{"compound": "Mo2RuB2", "space_group": "P4/mbm, #127", "method": "r2SCAN", "energy of formation [eV per atom]": -0.33}
{"compound": "La2Bi4O9", "space_group": "P21/c, #14", "method": "r2SCAN", "energy of formation [eV per atom]": -2.05}
{"compound": "In24RhAs7Se48", "space_group": "P1, #1", "method": "r²SCAN+rVV10", "energy of formation [eV per atom]": -0.51}
{"compound": "BaCaNi", "space_group": "P21/m, #11", "method": "r²SCAN+rVV10", "energy of formation [eV per atom]": 0.01}
{"compound": "Mg3Nb2O8", "space_group": "R-3m", "method": "r2SCAN", "energy of formation [eV per atom]": -2.92}
{"compound": "V7Ge", "space_group": "Im-3m, #229", "method": "r2SCAN", "energy of formation [eV per atom]": -0.18}
{"compound": "Ni2Co(PO4)2", "space_group": "P21", "method": "r²SCAN+U", "energy of formation [eV per atom]": -2.01}
{"compound": "CuGeAs2", "space_group": "I-42d, #122", "method": "r2SCAN", "energy of formation [eV per atom]": -0.02}
{"compound": "La2Ni2Zn", "space_group": "Immm", "method": "BEEF-vdW", "energy of formation [eV per atom]": -0.39}
{"compound": "Ca2HfO4", "space_group": "Pbam, #55", "method": "r2SCAN", "energy of formation [eV per atom]": -3.53}
{"compound": "NpAs2", "space_group": "P4/nmm, #129", "method": "r²SCAN+rVV10", "energy of formation [eV per atom]": -0.90}
{"compound": "ThAl3", "space_group": "P63/mmc, #194", "method": "r2SCAN", "energy of formation [eV per atom]": -0.43, "measured": "formation enthalpy -26.7 kcal/mol, or -0.289 eV/atom (298 K)"}